DFT results

compound  system  functional  remark  result
bare (111)-oriented copper surface  Sn atom (bonded to 4 O, and to Cu of the surface) of intact adsorbed Sn(OMe)4, surface concentration Γ = 1.14 nm⁻²  PBEsol ΔSCF on r2SCAN+rVV10 geometries  its lab check passed, but had no case like this; partly dissociated, with a bond stretched by over 18%; its calibration, in a metal, may not carry over  Sn 3d5/2 core-level binding energy relative to E<sub>F</sub> (calibrated against one experimental peak) 485.33 eV
amorphous Al<sub>2</sub>O<sub>3</sub> on an amorphous InGaZnO<sub>4</sub> substrate  added Sn atom (bonded to 6 O at 2.01 to 2.14 Å; 3.0 Å into the amorphous InGaZnO4 from the interface) at Sn on Ga's site with added F (charge 0; 2.8 Å into the amorphous InGaZnO4 from the interface) in a stack  r2SCAN ΔSCF on HSE06 geometries  atoms' shifts narrowly missed their lab check; one small model of the interface; includes a wider rearrangement of the stack  Sn 3d5/2 photoelectron binding energy E<sub>b</sub> (from the a-InGaZnO<sub>4</sub> valence-band top, scale anchored to one experimental line) 484.69 eV